the F_O defect in amorphous InGaZnO4 with a low mass density of 4.75 g cm⁻³ (first shell of the O site before the defect is introduced: Ga at 1.80 Å, Zn at 1.91 and 2.10 Å) was studied in HSE06 (relaxed in HSE06) (remark: a learned potential made the glass; not checked against measurements; one site in one model), where its trap depth Ec − Et (−/+) equals -0.42 eV.